DFT results

magnesium- and silicon-codoped wurtzite AlN, with 16.7% and 16.7% of cation sites occupied, respectively, stress-free, one quasi-random Al32Mg8Si8N48 cell, single domain
functional: r2SCAN+rVV10
clamped-ion piezoelectric constant e33: -0.42 C/m²
relaxed-ion minus clamped-ion piezoelectric constant e33: 1.86 C/m²
clamped-ion C33: 466 GPa

gallium- and yttrium-codoped wurtzite AlN, with 8.33% and 8.33% of cation sites occupied, respectively, stress-free, one quasi-random Al40Ga4Y4N48 cell, single domain
functional: r2SCAN+rVV10
clamped-ion piezoelectric constant e33: -0.51 C/m²
relaxed-ion minus clamped-ion piezoelectric constant e33: 2.07 C/m²
clamped-ion C33: 437 GPa

calcium- and titanium-codoped wurtzite GaN, with 16.7% and 16.7% of cation sites occupied, respectively, (0001) film at 0% biaxial strain, one quasi-random Ga32Ca8Ti8N48 cell, single domain
functional: r2SCAN+rVV10
clamped-ion piezoelectric constant e33: -0.89 C/m²
relaxed-ion minus clamped-ion piezoelectric constant e33: 2.05 C/m²
clamped-ion C33: 363 GPa

ZnO (wurtzite), Ca content 25% of cation sites, (0001) film at -3% biaxial strain, one quasi-random Zn36Ca12O48 cell, single domain
functional: r2SCAN+rVV10
clamped-ion piezoelectric constant e33: -0.63 C/m²
relaxed-ion minus clamped-ion piezoelectric constant e33: 1.89 C/m²
clamped-ion C33: 287 GPa